{"compound": "(100)-oriented cubic Rh2InPb surface", "space_group": "Fm-3m", "method": "RPBE", "*CO adsorption energy ΔE from RPBE [eV]": -1.14}
{"compound": "(001)-oriented monoclinic CuScTi10O22 surface", "space_group": "C2/m", "method": "RPBE", "*CO adsorption energy ΔE from RPBE [eV]": -1.09, "*H2O adsorption energy ΔE from RPBE [eV]": -0.54, "E_ads(CO) − E_ads(H2O) (RPBE) [eV]": -0.55}